DFT results

C$_7$H$_6$N$_2$S$_3$ (P2$_1$/c) | r2SCAN + SOC | valence spin splitting 0.00 meV | valence spin splitting coefficient α 0.00 eV Å | conduction spin splitting 0.00 meV | conduction spin splitting coefficient α 0.00 eV Å
F$_{10}$SbV (P$\bar{1}$) | r2SCAN + SOC | valence spin splitting 0.00 meV | valence spin splitting coefficient α 0.00 eV Å | conduction spin splitting 0.00 meV | conduction spin splitting coefficient α 0.00 eV Å
LaO$_2$TeY (I4mm) | r2SCAN + SOC | valence spin splitting 0.00 meV | conduction spin splitting 11 meV | conduction spin splitting coefficient α 0.15 eV Å
intermetallic Ta$_2$FePtSn$_2$ (I$\bar{4}$2d) | r2SCAN + SOC | valence spin splitting 28 meV | valence spin splitting coefficient α 0.17 eV Å | conduction spin splitting 0.00 meV
lanthanum copper sulfide LaCu$_3$S$_3$ (P$\bar{3}$1m) | r2SCAN + SOC | valence spin splitting 0.00 meV | valence spin splitting coefficient α 0.00 eV Å | conduction spin splitting 0.00 meV | conduction spin splitting coefficient α 0.00 eV Å
actinium indium oxide AcInO$_3$ (Pnma) | r2SCAN + SOC | valence spin splitting 0.00 meV | valence spin splitting coefficient α 0.00 eV Å | conduction spin splitting 0.00 meV | conduction spin splitting coefficient α 0.00 eV Å
FrCuZrS₃ (Cmcm, #63) | r2SCAN + SOC | valence spin splitting 0.00 meV | valence spin splitting coefficient α 0.00 eV Å | conduction spin splitting 0.00 meV | conduction spin splitting coefficient α 0.00 eV Å
lithium lead yttrium sulfide LiPbYS$_3$ (C2/m) | r2SCAN + SOC | valence spin splitting 0.00 meV | valence spin splitting coefficient α 0.00 eV Å | conduction spin splitting 0.00 meV | conduction spin splitting coefficient α 0.00 eV Å
barium silver oxide BaAg$_6$O$_4$ (Pnna) | r2SCAN + SOC | valence spin splitting 0.00 meV | valence spin splitting coefficient α 0.00 eV Å | conduction spin splitting 0.00 meV | conduction spin splitting coefficient α 0.00 eV Å
P$_2$S$_6$Th (P4$_2$/m) | r2SCAN + SOC | valence spin splitting 0.00 meV | valence spin splitting coefficient α 0.00 eV Å | conduction spin splitting 0.00 meV | conduction spin splitting coefficient α 0.00 eV Å
Ag$_2$AsGaSe$_4$ (I$\bar{4}$) | r2SCAN + SOC | valence spin splitting 76 meV | conduction spin splitting 0.00 meV | conduction spin splitting coefficient α 0.13 eV Å
C24H20BrNO3 (P1) | r2SCAN + SOC | valence spin splitting 0.00 meV | conduction spin splitting 0.00 meV
strontium tungsten nitride Sr$_3$WN$_4$ (C2/c) | r2SCAN + SOC | valence spin splitting 0.00 meV | valence spin splitting coefficient α 0.00 eV Å | conduction spin splitting 0.00 meV | conduction spin splitting coefficient α 0.00 eV Å
CaBi2F8 (I4/mmm) | r2SCAN + SOC | valence spin splitting 0.00 meV | valence spin splitting coefficient α 0.00 eV Å | conduction spin splitting 0.00 meV | conduction spin splitting coefficient α 0.00 eV Å
Sr2InSbO6 (C2/m) | r2SCAN + SOC | valence spin splitting 0.00 meV | valence spin splitting coefficient α 0.00 eV Å | conduction spin splitting 0.00 meV | conduction spin splitting coefficient α 0.00 eV Å
KLiBaBr4 (P21/m) | r2SCAN + SOC | valence spin splitting 0.00 meV | valence spin splitting coefficient α 0.00 eV Å | conduction spin splitting 0.00 meV | conduction spin splitting coefficient α 0.00 eV Å
ClLaO$_2$Pb (P2$_1$/m) | r2SCAN + SOC | valence spin splitting 0.00 meV | valence spin splitting coefficient α 0.00 eV Å | conduction spin splitting 0.00 meV | conduction spin splitting coefficient α 0.00 eV Å
FrMgPO₄·6H₂O (F4̄3m) | r2SCAN + SOC | valence spin splitting 0.00 meV | conduction spin splitting 0.00 meV
As$_4$Ba$_8$F$_2$O (I4/mmm) | r2SCAN + SOC | valence spin splitting 0.00 meV | valence spin splitting coefficient α 0.00 eV Å | conduction spin splitting 0.00 meV | conduction spin splitting coefficient α 0.00 eV Å
titanium cobalt bismuth antimonide Ti$_2$Co$_2$BiSb (Pm) | r2SCAN + SOC | valence spin splitting 0.00 meV | valence spin splitting coefficient α 0.07 eV Å | conduction spin splitting 8 meV | conduction spin splitting coefficient α 0.12 eV Å
yttrium zinc fluoride YZnF$_5$ (C2/c) | r2SCAN + SOC | valence spin splitting 0.00 meV | valence spin splitting coefficient α 0.00 eV Å | conduction spin splitting 0.00 meV | conduction spin splitting coefficient α 0.00 eV Å
O$_6$RbSV (P2$_1$2$_1$2$_1$) | r2SCAN + SOC | valence spin splitting 0.00 meV | conduction spin splitting 0.00 meV
C$_{12}$H$_{12}$Cl$_2$GaN (P2$_1$) | r2SCAN + SOC | valence spin splitting 0.00 meV | conduction spin splitting 0.00 meV
C$_{10}$H$_{16}$B$_2$N$_2$O$_2$ (C2/c) | r2SCAN + SOC | valence spin splitting 0.00 meV | valence spin splitting coefficient α 0.00 eV Å | conduction spin splitting 0.00 meV | conduction spin splitting coefficient α 0.00 eV Å
NaRa2NpO6 (Fm-3m) | r2SCAN + SOC | valence spin splitting 0.00 meV | valence spin splitting coefficient α 0.00 eV Å | conduction spin splitting 0.00 meV | conduction spin splitting coefficient α 0.00 eV Å
ordered RuAs$_{0.5}$P$_{1.5}$ (Pm) | r2SCAN + SOC | valence spin splitting 38 meV | conduction spin splitting 13 meV
In2GaAlSe6 (C2/c) | r2SCAN + SOC | valence spin splitting 0.00 meV | valence spin splitting coefficient α 0.00 eV Å | conduction spin splitting 0.00 meV | conduction spin splitting coefficient α 0.00 eV Å
YAgS2 (Imma) | r2SCAN + SOC | valence spin splitting 0.00 meV | valence spin splitting coefficient α 0.00 eV Å | conduction spin splitting 0.00 meV | conduction spin splitting coefficient α 0.00 eV Å
RbK2In3F12 (R-3m) | r2SCAN + SOC | valence spin splitting 0.00 meV | valence spin splitting coefficient α 0.00 eV Å | conduction spin splitting 0.00 meV | conduction spin splitting coefficient α 0.00 eV Å
C$_{12}$H$_{10}$N$_2$O$_3$ (P$\bar{1}$) | r2SCAN + SOC | valence spin splitting 0.00 meV | valence spin splitting coefficient α 0.00 eV Å | conduction spin splitting 0.00 meV | conduction spin splitting coefficient α 0.00 eV Å
F$_6$HfHg$_3$Se$_2$ (P$\bar{3}$m1) | r2SCAN + SOC | valence spin splitting 0.00 meV | valence spin splitting coefficient α 0.00 eV Å | conduction spin splitting 0.00 meV | conduction spin splitting coefficient α 0.00 eV Å
CaNa$_4$Se$_6$Si$_2$ (C2) | r2SCAN + SOC | valence spin splitting 24 meV | conduction spin splitting 0.00 meV